Computed values

Q: What does OFR2 give for CaCo2GeP in I4mm, no. 107 (in the unit cell of SrCo2GeP)?
A: The D(E) averaged from about 0.2 eV below to about 0.2 eV above E_F is 0.485 states/eV per atom.

Q: What does DFT-PBEsol give for WPt2Ni in I4/mmm (on the lattice of WRu2Ni)?
A: The D(E) averaged from about 0.2 eV below to about 0.2 eV above E_F is 0.612 states/eV per atom, the Fermi-surface average of v_F is 3.704 10⁵ m/s and the largest local magnetic moment (spin contribution) is 0.000 μ_B.

Task: estimate the hybrid DFT (HSE06) result for AgAuNa2Te2 in P-6m2, no. 187.
Answer: D(E) averaged from about 0.2 eV below to about 0.2 eV above E_F 0.019 states/eV per atom

Task: estimate the DFT-PBEsol result for BInPSb in R3m, no. 160.
Answer: D(E) averaged from about 0.2 eV below to about 0.2 eV above E_F 0.247 states/eV per atom

Task: estimate the AM05 result for S3Sr2Y in P-3m1, no. 164 (in the unit cell of Ca2YS3).
Answer: D(E) averaged from about 0.2 eV below to about 0.2 eV above E_F 0.205 states/eV per atom

Q: What does hybrid DFT (HSE06) give for RhSn2 in Fm-3m (-2% biaxial strain in the (001) plane)?
A: The D(E) averaged from about 0.2 eV below to about 0.2 eV above E_F is 0.297 states/eV per atom, the Fermi-surface average of v_F is 10.00 10⁵ m/s, the energy relative to the unstrained structure is 9.428 meV/atom and the mean in-plane stress σ_∥ (positive = tensile) is -3.367 GPa.

Task: estimate the DFT (r2SCAN) result for Cd3Ir2 in P-3m1, no. 164.
Answer: D(E) averaged from about 0.2 eV below to about 0.2 eV above E_F 0.632 states/eV per atom

Q: What does DFT (r2SCAN) give for full-Heusler Pd2SnY (external pressure of 10 GPa)?
A: The D(E) averaged from about 0.2 eV below to about 0.2 eV above E_F is 0.462 states/eV per atom, the Fermi-surface average of v_F is 5.319 10⁵ m/s, the isotropically averaged Drude plasma energy is 4.501 eV and the (ρλ)_avg over directions is 14.32 10⁻¹⁶ Ω m².

Q: What does HSE12s+SOC give for Cu2Ni3Y in P6/mmm, no. 191?
A: The D(E) averaged from about 0.2 eV below to about 0.2 eV above E_F is 0.404 states/eV per atom.

Q: What does DFT (LDA) give for mercury sulfide (HgS) in Fm-3m, no. 225 (in the unit cell of PbS)?
A: The D(E) averaged from about 0.2 eV below to about 0.2 eV above E_F is 0.590 states/eV per atom and the Fermi-surface average of v_F is 4.630 10⁵ m/s.

Task: estimate the WC result for SrIrGe2 in R-3m (on the lattice of SrNiGe2).
Answer: D(E) averaged from about 0.2 eV below to about 0.2 eV above E_F 0.472 states/eV per atom and Fermi-surface average of v_F 4.770 10⁵ m/s

Q: What does vdW-DF-C09 give for NaCl-type indium phosphide (+1% biaxial (110) strain at constant perpendicular cell length)?
A: The D(E) averaged from about 0.2 eV below to about 0.2 eV above E_F is 0.573 states/eV per atom, the Fermi-surface average of v_F is 7.267 10⁵ m/s, the energy relative to the unstrained structure is 2.477 meV/atom and the mean in-plane stress σ_∥ (positive = tensile) is 1.798 GPa.

Task: estimate the r2SCAN+rVV10 result for Ir4PdPt3 in I4/mmm, no. 139 (in the unit cell of Co4PdPt3).
Answer: D(E) averaged from about 0.2 eV below to about 0.2 eV above E_F 1.085 states/eV per atom

Task: estimate the WC result for La4P3Se in I4/mmm.
Answer: D(E) averaged from about 0.2 eV below to about 0.2 eV above E_F 0.271 states/eV per atom

Task: estimate the r2SCAN+rVV10 result for N2Sc2Zr in R-3m, no. 166.
Answer: D(E) averaged from about 0.2 eV below to about 0.2 eV above E_F 0.478 states/eV per atom

Task: estimate the r2SCAN+SOC result for Ga4BSb5 in R3m.
Answer: D(E) averaged from about 0.2 eV below to about 0.2 eV above E_F 0.023 states/eV per atom

Q: What does M06-SX give for InPd in Pm-3m, no. 221 (biaxially strained by +2% in the (111) plane)?
A: The D(E) averaged from about 0.2 eV below to about 0.2 eV above E_F is 0.236 states/eV per atom, the Fermi-surface average of v_F is 15.20 10⁵ m/s, the energy relative to the unstrained structure is 6.885 meV/atom and the mean in-plane stress σ_∥ (positive = tensile) is 3.799 GPa.

Task: estimate the SCAN result for C4SiTaZr2 in P3m1, no. 156.
Answer: D(E) averaged from about 0.2 eV below to about 0.2 eV above E_F 0.385 states/eV per atom

Task: estimate the DFT-PBEsol result for Al5W in R32, no. 155 (uniaxial ε_[1-100] = +3.6%, ε_⊥ = 0).
Answer: D(E) averaged from about 0.2 eV below to about 0.2 eV above E_F 0.260 states/eV per atom, energy relative to the unstrained structure 12.32 meV/atom and σ (uniaxial, tension positive) 6.801 GPa

Q: What does OFR2 give for NbRu2Ti in P4/mmm, no. 123?
A: The D(E) averaged from about 0.2 eV below to about 0.2 eV above E_F is 1.018 states/eV per atom and the Fermi-surface average of v_F is 3.181 10⁵ m/s.

Q: What does DFT (r2SCAN) give for Ti7Al in P4/mmm (remark: doubtful: the average over energy may be far from the value at the Fermi level itself, and can even change the other way)?
A: The D(E) averaged from about 0.2 eV below to about 0.2 eV above E_F is 1.183 states/eV per atom.

Q: What does LAK give for Al2RhTi in P-6m2, no. 187?
A: The D(E) averaged from about 0.2 eV below to about 0.2 eV above E_F is 0.739 states/eV per atom and the Fermi-surface average of v_F is 3.643 10⁵ m/s.

Task: estimate the rev-vdW-DF2 result for CuW4 in I4/mmm, no. 139.
Answer: D(E) averaged from about 0.2 eV below to about 0.2 eV above E_F 0.848 states/eV per atom

Task: estimate the SCAN result for AlSnY in P-6m2, no. 187.
Answer: D(E) averaged from about 0.2 eV below to about 0.2 eV above E_F 0.201 states/eV per atom and Fermi-surface average of v_F 4.688 10⁵ m/s